First-principles data

r2SCAN+rVV10 predicts that tetragonal Gd2PdAuSe5 (P-4m2) has a ρ of 7.71 g/cc, an E_hull (compound itself excluded from the hull) of 92 meV per atom, an atomization energy per atom of 4.59 eV per atom and a density of states at the Fermi energy of 0.10 per eV per atom.
As measured, CoPd (phase not stated) has a saturation moment per atom of 1.16 μB. r²SCAN predicts that CoPd (Cmcm) has a total magnetic moment per atom of 1.20 Bohr magnetons per atom.
r2SCAN+rVV10 predicts that monoclinic AuGeSe3 (P21/c) has a total magnetic moment per atom of 0.00 Bohr magnetons per atom.
diffusion Monte Carlo on cohesion (with LDA's fixed nodes) predicts that rhombohedral Ca2C2Te (R-3m) has an atomisation energy per atom calculated with diffusion QMC of 5.11 eV per atom.
r2SCAN+rVV10 gives triclinic Sc4Ge4NO2F27 (P1) a mean atomic volume of 14.6 Å^3/atom.
r²SCAN predicts that orthorhombic EuTiCr3As5 (Pnma) has a ρ of 6.47 g/cc, an E_hull (compound itself excluded from the hull) of 25 meV per atom, an atomization energy per atom of 3.88 eV per atom and a density of states at the Fermi energy of 0.28 per eV per atom.
r²SCAN gives tetragonal Mg5SiSb2 (I-4m2) a calculated direct band gap of 1.20 eV.
r2SCAN+rVV10 gives Pt3P4 (Pc) a formation enthalpy of -0.65 eV per atom.
r²SCAN gives orthorhombic WMo2N (Pmma) a mean atomic volume of 13.0 Å^3/atom.
a photovoltaic cell's simulation (drift-diffusion, with HSE06's gap and AMSET on r2SCAN's bands) gives orthorhombic Sb2SeS2 (Pnma) (light: 638, lifetime: 1, gap: HSE06, bands: semilocal) a power conversion efficiency under 638 nm laser illumination of 37.8 %, an open-circuit voltage under 638 nm laser illumination of 0.91 V, a zero-bias spectral responsivity (SR) at a laser wavelength of 638 nm of 512 mA/W and a fill factor under 638 nm laser illumination of 81 %.
r²SCAN gives cubic Fe5Pd (F-43m) a mean atomic volume of 12.9 Å^3/atom.
r²SCAN predicts that the (01-13) surface of trigonal Li3ScP2 (P-3m1) (remark: perhaps lowered by a distortion) has a surface energy γ of 0.80 J/m2.